DFT results

Interstitial Ti in 4H-SiC [P63mc] (4H polytype, charge +2, 2 unpaired electrons, no free-carrier scattering, 1e20 defects/cm³) was studied in r2SCAN + T-matrix and Boltzmann transport (remark: this method missed its lab check on dopants that give free carriers; the defect's scattering is probably a little low; leaves out scattering by the defect's spin or reorientation), where its average inverse relaxation time for phonon-defect scattering at 2 THz (force-constant change ΔK only) equals 0.078 ns⁻¹, its average inverse relaxation time for phonon-defect scattering at 3 THz (force-constant change ΔK only) equals 0.46 ns⁻¹, its average inverse relaxation time for phonon-defect scattering at 4 THz (force-constant change ΔK only) equals 1.7 ns⁻¹, its average inverse relaxation time for phonon-defect scattering at 6 THz (force-constant change ΔK only) equals 19 ns⁻¹, its average inverse relaxation time for phonon-defect scattering at 8 THz (force-constant change ΔK only) equals 110 ns⁻¹ and its average inverse relaxation time for phonon-defect scattering at 12 THz (force-constant change ΔK only) equals 170 ns⁻¹.
Within HSE06 (partly with r2SCAN force constants) + T-matrix and Boltzmann transport, La substituting for Be (La_Be) in α-BeO (charge +1, no free-carrier scattering, 1e20 defects/cm³) (remark: the same calculation in r2SCAN missed its lab check on dopants that give free carriers; the defect's scattering is probably a little low) is found to have an average inverse relaxation time for phonon-defect scattering at 3 THz (force-constant change ΔK only) of 6.5 ns⁻¹, an average inverse relaxation time for phonon-defect scattering at 4 THz (force-constant change ΔK only) of 34 ns⁻¹, an average inverse relaxation time for phonon-defect scattering at 6 THz (force-constant change ΔK only) of 300 ns⁻¹, an average inverse relaxation time for phonon-defect scattering at 8 THz (force-constant change ΔK only) of 200 ns⁻¹, an average inverse relaxation time for phonon-defect scattering at 12 THz (force-constant change ΔK only) of 150 ns⁻¹ and an average inverse relaxation time for phonon-defect scattering at 16 THz (force-constant change ΔK only) of 160 ns⁻¹.
Within HSE06 (partly with r2SCAN force constants) + T-matrix and Boltzmann transport, a Na interstitial defect (Naᵢ) in ZnO (charge +1, no free-carrier scattering, 1e20 defects/cm³) (remark: the same calculation in r2SCAN missed its lab check on dopants that give free carriers; the defect's scattering is probably a little low) is found to have an average inverse relaxation time for phonon-defect scattering at 1.5 THz (force-constant change ΔK only) of 1.8 ns⁻¹, an average inverse relaxation time for phonon-defect scattering at 2 THz (force-constant change ΔK only) of 6.7 ns⁻¹, an average inverse relaxation time for phonon-defect scattering at 3 THz (force-constant change ΔK only) of 59 ns⁻¹ and an average inverse relaxation time for phonon-defect scattering at 4 THz (force-constant change ΔK only) of 80 ns⁻¹.
B substituting for Ga (B_Ga) in ZnInGaO₄ [R3m] (ordered model, neutral, 1e20 defects/cm³) was studied in r2SCAN + T-matrix and Boltzmann transport (remark: this method missed its lab check; the real, disordered material conducts heat much less well), where its average inverse relaxation time for phonon-defect scattering at 1.5 THz (force-constant change ΔK only) equals 1.9 ns⁻¹.